Computed values

crystal; system; method; remark; result
hydroxylated m-HfO2(-111) (2.3 terminal OH/nm², 2.3 bridging OH/nm²); reaction Ru(dmbd)(CO)3 → Ru(dmbd)(CO)2* + CO (Ru(dmbd)(CO)3 = tricarbonyl(2,3-dimethylbutadiene)ruthenium), 1.31 nm² cell, gas at 10 Pa; transition-state theory on rev-vdW-DF2//r²SCAN+rVV10; "this method missed its lab check on sticking probabilities; with estimated vibrations"; "E_a(from adsorbed state, 250 °C) in the Arrhenius rate law 1.50 eV; common logarithm of the forward reaction rate coefficient (per second, from the adsorbed state) at 250 °C -0.8; log10 of the backward rate constant (s⁻¹) at 250 °C 5.0; log10 of the reactive sticking probability at 250 °C -13.0"
bare TiN(100); "reaction Ru(EtCp)(NC4H4) → C11H12NRu* + H* (by C-H scission, on the surface's metal atoms; Ru(EtCp)(NC4H4) = (ethylcyclopentadienyl)(pyrrolyl)ruthenium) at a full inhibitor layer of bis(dimethylamino)dimethylsilane (bound by SiMe2(NMe2)2 → SiC4H12N* + C2H6N*; 1.1 per nm²), 1.78 nm² cell, gas at 10 Pa"; transition-state theory on optB88-vdW//r²SCAN+rVV10; "not checked against measurements; an unconfirmed saddle; its electronic state is in doubt; with estimated vibrations"; "E_a(from adsorbed state, 250 °C) in the Arrhenius rate law 1.61 eV; common logarithm of the forward reaction rate coefficient (per second, from the adsorbed state) at 250 °C -2.4"
bare Ru(0001) surface; reaction imidazole → C3H3N2* + H* (by C-H scission), 1.01 nm² cell, gas at 10 Pa; transition-state theory on rev-vdW-DF2//r²SCAN+rVV10; "this method missed its lab check on sticking probabilities; a lower path may exist"; "E_a(from adsorbed state, 250 °C) in the Arrhenius rate law 0.31 eV; common logarithm of the forward reaction rate coefficient (per second, from the adsorbed state) at 250 °C 10.9; log10 of the backward rate constant (s⁻¹) at 250 °C 6.2; log10 of the reactive sticking probability at 250 °C 0.0"
methylated amorphous SiO2 (a model of SiOCH), with 2.8 Si-CH3 and 1.4 OH per nm²; "reaction C4H11O3Si* + H2 → Si(nBu)(OH)3 + H* at a full inhibitor layer of butyltrihydroxysilane (bound by Si(nBu)(OH)3 → SiC4H11O3* + H*; 2.8 per nm²), 1.45 nm² cell, gas at 10 Pa"; transition-state theory on optB88-vdW//r²SCAN+rVV10; "r2SCAN+rVV10 missed its lab check on layers' densities and losses; one patch of a glass that a learned potential made; the slab may have a lower form"; "E_a(from adsorbed state, 250 °C) in the Arrhenius rate law 2.63 eV; common logarithm of the forward reaction rate coefficient (per second, from the adsorbed state) at 250 °C -15.3; log10 of the backward rate constant (s⁻¹) at 250 °C 2.0; E_a for desorption of the gaseous product (Arrhenius, 250 °C) 0.98 eV; log10 k_des (k_des in s⁻¹) for the gaseous product at 250 °C 9.1; log10 of the reactive sticking probability at 250 °C -27.4"
bare W(110) surface; "reaction MoCl5 → MoCl4* + Cl* at a full inhibitor layer of pinacolborane (bound by HBpin → BC6H12O2* + ½ H2; 2.7 per nm²), 1.48 nm² cell, gas at 10 Pa"; transition-state theory on optB88-vdW//r²SCAN+rVV10; "not checked against measurements; each molecule is taken to wait as the bound ion; from a constrained structure, not a true saddle; the adsorbed precursor is ionized, so this holds only at about one per cell; the inhibitors move aside, over an unknown barrier; the rate leaves out the wait in a deeper state, so may be far too fast; the top may be a constrained point on the way into the layer; with estimated vibrations"; "E_a(from adsorbed state, 400 °C) in the Arrhenius rate law 1.36 eV; common logarithm of the forward reaction rate coefficient (per second, from the adsorbed state) at 400 °C 2.0"
bare Cu(111) surface; "reaction [C6H6N]* + Ir(MeCp)(chd) → MeCp* + [C6H6N]Ir(chd) (Ir(MeCp)(chd) = (1,3-cyclohexadiene)(methylcyclopentadienyl)iridium) at a full inhibitor layer of aniline (bound by aniline → C6H6N* + ½ H2; 5.4 per nm²), less one molecule per cell,, 1.48 nm² cell, gas at 10 Pa"; transition-state theory on rev-vdW-DF2//r²SCAN+rVV10; "not checked against measurements; an inhibitor lifts off the surface, over an unknown barrier; from a constrained structure, not a true saddle; includes a rearrangement of the surface; the products lie above the transition state; the top may be a constrained point on the way into the layer; with estimated vibrations"; "E_a(from adsorbed state, 250 °C) in the Arrhenius rate law 2.33 eV; common logarithm of the forward reaction rate coefficient (per second, from the adsorbed state) at 250 °C -8.7; log10 of the backward rate constant (s⁻¹) at 250 °C 5.7; log10 of the reactive sticking probability at 250 °C -23.2"
Si0.5Ge0.5(100) carrying OH on the Si and H on the Ge of each dimer, alternately on either side of the row; "reaction O-H* + Hf(NMe2)4 → O-Hf(NMe2)3* + HNMe2 (Hf(NMe2)4 = tetrakis(dimethylamido)hafnium) at a full inhibitor layer of (dimethylamino)trimethylsilane (bound by SiMe3(NMe2) + H* → SiC3H9* + C2H7N; 3.3 per nm²), less one molecule per cell,, 1.22 nm² cell, gas at 10 Pa"; transition-state theory on optB88-vdW//r²SCAN+rVV10; "not checked against measurements; from a constrained structure, not a true saddle; one random arrangement of the alloy; with estimated vibrations"; "E_a(from adsorbed state, 250 °C) in the Arrhenius rate law 0.24 eV; common logarithm of the forward reaction rate coefficient (per second, from the adsorbed state) at 250 °C 6.4; log10 of the backward rate constant (s⁻¹) at 250 °C 6.9; log10 of the reactive sticking probability at 250 °C -3.6"